First-principles data

According to LDA, a Ti atom occupying a Sc lattice site (TiSc) (next to 3 In, 3 Sb and 2 Sc) in Sc10In3Sb3 (P-62m) (1 in 20) has a density of states within about 0.4 eV of the Fermi level of 0.903 states/eV per atom, a net spin moment of the cell of 0.005 μB and a largest spin moment on one atom of 0.004 μB.